[r2SCAN0] triclinic Rb₃ReO₅ (space group No. 2) (remark: without LO-TO splitting): highest optical phonon frequency at Γ = 932 cm⁻¹
[DFT-r2SCAN] Ti3MoN4 (space group Pm-3m): B_0 = 312 GPa
[DFT-HSE06] BeAl9BO16 (space group R3m): computed minimum vertical gap between the valence and conduction bands = 7.09 eV
[DFT-r2SCAN] orthorhombic ZnSnN2 (space group Pna21): formation energy from the elements = -0.08 eV atom⁻¹
[r2SCANh] tetragonal La₂GeP₂O₂ (space group No. 115): total magnetic moment per atom = 0.00 μB per atom
[r2SCAN+rVV10] orthorhombic Sr₆CoAl₂Ta₃O₁₈ (space group No. 71), (130) facet, nonmagnetic calculation: surface formation energy = 1.65 J/m2
[DFT-r2SCAN] triclinic Tl₂MgNiAl₁₀F₃₆ (space group No. 2): formation energy from the elements = -3.63 eV atom⁻¹
[DFT-HSE06] trigonal Na₂Cd₃SnO₆ (space group No. 151): computed band-gap energy = 2.26 eV